Computed values

With ωB97M-V/C-PCM//B3LYP-D4, we obtain for aq. ClO⁻ oxidation of SiF₃-SiH₃ (Si-Si bond, Si cluster model) (3 further explicit waters, etchant at 1 mol/L, multistep oxidation) (remark: this method missed its lab check; no saddle was found, so a constrained structure stands in for it) a Gibbs free energy of the first transition state (Si-O bond formation and H transfer) relative to the separated reactants at 25 °C of 34.3 kJ mol⁻¹.